Computed values

r2SCAN+rVV10 gives zinc blende Al0.67Sc0.33N with Zn on 4.17% of the cation sites and Ti on 4.17% of the cation sites (stress-free, one quasi-random Al28Sc16Ti2Zn2N48 cell) an average effective coordination number of Ti of 4.0, a d_mean(Ti), bond length of 1.929 Å, an average effective coordination number of N of 3.8 and a d_mean(N), bond length of 1.955 Å.

r2SCAN+rVV10 gives P42/nmc-phase Hf0.5Zr0.5O2 with 12.5% Gd and 6.25% Ti cation substitution, compensated by vacancies on 3.12% of the O sites (unstressed, disorder represented by a single Hf13Zr13Gd4Ti2O62 quasirandom cell) (remark: the tetragonal cell is distorted, and is tetragonal only on average) an average effective coordination number of Ti of 4.6, a d_mean(Ti), bond length of 1.910 Å, an average effective coordination number of O of 3.3 and a d_mean(O), bond length of 2.138 Å.

r2SCAN+rVV10 predicts that rutile TiO2 with 1 Al for Ti and 1 F for O in 8 formula units (lowest arrangement found, (110) film clamped to the lattice of SnO2, space group P1) (remark: not checked against measurements) has an effective CN of Ti atoms of 4.5, a maximum displacement of titanium atoms from their ideal sites of 0.36 Å, a maximum displacement of oxygen atoms from their ideal sites of 0.18 Å and a maximum displacement of fluorine atoms from their ideal sites of 0.26 Å.

r2SCAN+rVV10 predicts that perovskite CaTiO3 with 2 substitutional N_O and 1 V_O in 8 formula units (most favorable arrangement found, P1 symmetry, no external stress) (remark: not checked against measurements) has an effective CN of Ti atoms of 5.6, a maximum displacement of titanium atoms from their ideal sites of 0.18 Å, a maximum displacement of oxygen atoms from their ideal sites of 0.59 Å and a maximum displacement of nitrogen atoms from their ideal sites of 0.46 Å.

r2SCAN+rVV10 predicts that Ti-substituted Pbca HfO2 (antipolar orthorhombic), Ti/(all cations) = 3.12% (unstressed, disorder represented by a single Hf31TiO64 quasirandom cell) has an average effective coordination number of Ti of 6.5, a d_mean(Ti), bond length of 2.045 Å, an average effective coordination number of Hf of 6.9, a d_mean(Hf), bond length of 2.133 Å, an average effective coordination number of O of 3.5 and a d_mean(O), bond length of 2.127 Å.

r2SCAN+rVV10 gives perovskite CaTiO3 ((111) film clamped to the lattice of SrRuO3, space group Pc) (remark: not checked against measurements) an effective CN of Ti atoms of 5.7, a maximum displacement of titanium atoms from their ideal sites of 0.12 Å and a maximum displacement of oxygen atoms from their ideal sites of 0.45 Å.

r2SCAN+rVV10 predicts that a rutile cell of 8 TiO2 formula units in which 1 La and 1 P occupy Ti sites (most favorable arrangement found, P1 symmetry, no external stress) (remark: not checked against measurements; the rutile cell is partly reconstructed) has an effective CN of Ti atoms of 4.9, a maximum displacement of titanium atoms from their ideal sites of 0.60 Å, an average bond length at the P sites of 1.541 Å, a smallest nearest-neighbor distance around P of 1.519 Å, an effective CN of P atoms of 4 and a maximum displacement of phosphorus atoms from their ideal sites of 0.97 Å.

r2SCAN+rVV10 gives titanium-doped Hf0.5Zr0.5O2 in the polar Pca2_1 phase, Ti on 6.25% of cation sites (polar-phase (111) in-plane lattice, ε_∥ = 0%, this phase in its lowest-energy epitaxial orientation, single quasirandom Hf15Zr15Ti2O64 supercell) an average effective coordination number of Ti of 5.9, a d_mean(Ti), bond length of 2.015 Å, an average effective coordination number of Hf of 6.8, a d_mean(Hf), bond length of 2.130 Å, an average effective coordination number of Zr of 6.7 and a d_mean(Zr), bond length of 2.142 Å.

r2SCAN+rVV10 gives a perovskite SrTiO3/SrZrO3 (001) superlattice (1/1 cation-layer stacking, stress-free Pc structure) (remark: not checked against measurements) an effective CN of Ti atoms of 5.4, a maximum displacement of titanium atoms from their ideal sites of 0.16 Å, an average bond length at the Zr sites of 2.078 Å, a smallest nearest-neighbor distance around Zr of 2.056 Å, an effective CN of Zr atoms of 6 and a maximum displacement of zirconium atoms from their ideal sites of 0.04 Å.

r2SCAN+rVV10 predicts that P21/c-phase Hf0.5Zr0.5O2 with 6.25% of cation sites Gd, 3.12% of cation sites Ti and 1.56% of O sites vacant to compensate charge (unstressed, disorder represented by a single Zr15Hf14Gd2TiO63 quasirandom cell) has an average effective coordination number of Ti of 5.3, a d_mean(Ti), bond length of 1.966 Å, an average effective coordination number of O of 3.4 and a d_mean(O), bond length of 2.133 Å.

r2SCAN+rVV10 gives monoclinic HfO2 (P21/c) alloyed with Ti at 6.25% of the metal sites (polar-phase (001) in-plane lattice, ε_∥ = 0%, this phase in its lowest-energy epitaxial orientation, single quasirandom Hf30Ti2O64 supercell) an average effective coordination number of Ti of 5.9, a d_mean(Ti), bond length of 2.016 Å, an average effective coordination number of Hf of 6.8, a d_mean(Hf), bond length of 2.124 Å, an average effective coordination number of O of 3.4 and a d_mean(O), bond length of 2.117 Å.

r2SCAN+rVV10 predicts that Ruddlesden-Popper-type Sr2TiO4 (epitaxial (001) film fully strained on SrVO3, I4/mmm phase) (remark: not checked against measurements) has an effective CN of Ti atoms of 5.9, a maximum displacement of titanium atoms from their ideal sites of 0.00 Å and a maximum displacement of oxygen atoms from their ideal sites of 0.04 Å.

r2SCAN+rVV10 predicts that rutile-phase TiO2 containing 2 Al in place of Ti and 1 vacant O site per 8 formula units (lowest arrangement found, (110) film strained 50% of the way to the lattice of RuO2, space group Cm) (remark: not checked against measurements) has an effective CN of Ti atoms of 5.3, a maximum displacement of titanium atoms from their ideal sites of 0.43 Å and a maximum displacement of oxygen atoms from their ideal sites of 0.28 Å.

r2SCAN+rVV10 predicts that SrTiO3 (perovskite, 4 f.u.) with 1 N-for-O and 1 F-for-O substitutions (lowest-energy configuration found, zero stress, space group Pm) (remark: not checked against measurements; functionals give different space groups) has an effective CN of Ti atoms of 5.6, a maximum displacement of titanium atoms from their ideal sites of 0.20 Å, a maximum displacement of oxygen atoms from their ideal sites of 0.26 Å, a maximum displacement of nitrogen atoms from their ideal sites of 0.23 Å and a maximum displacement of fluorine atoms from their ideal sites of 0.28 Å.

r2SCAN+rVV10 gives an anatase cell of 8 TiO2 units with 3 of its titanium atoms replaced by cerium (SG P1, 1 SQS cell, unstressed) (remark: not checked against measurements; the anatase cell is probably only metastable; the anatase cell is partly reconstructed; functionals give different forms of the anatase cell; the relaxation didn't fully converge) an effective CN of Ti atoms of 4.9, a maximum displacement of titanium atoms from their ideal sites of 1.03 Å and a maximum displacement of oxygen atoms from their ideal sites of 1.59 Å.

r2SCAN+rVV10 predicts that monoclinic (P21/c) ZrO2 with Ti on 6.25% of the cation sites (clamped to the polar phase's (001) plane at -1% biaxial strain, in its own lowest orientation, one quasi-random Zr30Ti2O64 cell) has an average effective coordination number of Ti of 5.9, a d_mean(Ti), bond length of 2.009 Å, an average effective coordination number of Zr of 6.7, a d_mean(Zr), bond length of 2.131 Å, an average effective coordination number of O of 3.4 and a d_mean(O), bond length of 2.122 Å.

r2SCAN+rVV10 predicts that titanium-doped ZrO2 in the polar Pca2_1 phase, Ti on 12.5% of cation sites ((001) film, ε_xx = ε_yy = -2%, single SQS cell (Zr28Ti4O64)) has an average effective coordination number of Ti of 6.3, a d_mean(Ti), bond length of 2.018 Å, an average effective coordination number of Zr of 6.8, a d_mean(Zr), bond length of 2.127 Å, an average effective coordination number of O of 3.4 and a d_mean(O), bond length of 2.108 Å.

r2SCAN+rVV10 predicts that perovskite SrTiO3 with 1 Ti vacancy and 2 O vacancies in 4 formula units (lowest arrangement found, stress-free, space group P1) (remark: not checked against measurements) has an effective CN of Ti atoms of 4.8, a maximum displacement of titanium atoms from their ideal sites of 0.31 Å and a maximum displacement of oxygen atoms from their ideal sites of 0.57 Å.

r2SCAN+rVV10 predicts that rutile-phase TiO2 containing 1 V in place of Ti and 1 N in place of O per 8 formula units (most stable of the configurations tested, unstressed, monoclinic Cm) (remark: not checked against measurements) has an effective CN of Ti atoms of 5.8, a maximum displacement of titanium atoms from their ideal sites of 0.14 Å, a maximum displacement of oxygen atoms from their ideal sites of 0.09 Å and a maximum displacement of nitrogen atoms from their ideal sites of 0.09 Å.

r2SCAN+rVV10 predicts that perovskite-type CaTiO3 with 1 Ca on the Ti sublattice and 1 vacancy on the O sublattice per 8 formula units (most favorable arrangement found, P1 symmetry, no external stress) (remark: not checked against measurements) has an effective CN of Ti atoms of 5.4, a maximum displacement of titanium atoms from their ideal sites of 0.25 Å and a maximum displacement of oxygen atoms from their ideal sites of 0.76 Å.

r2SCAN+rVV10 predicts that rutile-phase TiO2 containing 2 Al in place of Ti and 1 vacant O site per 16 formula units (lowest arrangement found, (101) film strained 50% of the way to the lattice of RuO2, space group P1) (remark: not checked against measurements; the rutile cell can't hold a distortion that may lower it; for one orientation of the dopants) has an effective CN of Ti atoms of 5.6, a maximum displacement of titanium atoms from their ideal sites of 0.39 Å and a maximum displacement of oxygen atoms from their ideal sites of 0.18 Å.

r2SCAN+rVV10 predicts that Nd-doped anatase TiO2 with 2 Nd substituting for Ti and 1 oxygen vacancy per 16 formula units (most favorable arrangement found, P1 symmetry, no external stress) (remark: not checked against measurements) has an effective CN of Ti atoms of 5.5, a maximum displacement of titanium atoms from their ideal sites of 0.46 Å and a maximum displacement of oxygen atoms from their ideal sites of 0.79 Å.

r2SCAN+rVV10 predicts that Ruddlesden-Popper-type Sr3Ti2O7 (relaxed to zero stress, I4/mmm symmetry) (remark: not checked against measurements) has an effective CN of Ti atoms of 6, a maximum displacement of titanium atoms from their ideal sites of 0.04 Å and a maximum displacement of oxygen atoms from their ideal sites of 0.05 Å.

r2SCAN+rVV10 gives anatase TiO2:Mg,Ta (1 Mg and 2 Ta at Ti sites, 8-formula-unit cell) (most stable of the configurations tested, unstressed, monoclinic Cm) (remark: not checked against measurements) an effective CN of Ti atoms of 5.9, a maximum displacement of titanium atoms from their ideal sites of 0.09 Å, an average bond length at the Mg sites of 2.037 Å, a smallest nearest-neighbor distance around Mg of 1.985 Å, an effective CN of Mg atoms of 5.8 and a maximum displacement of magnesium atoms from their ideal sites of 0.04 Å.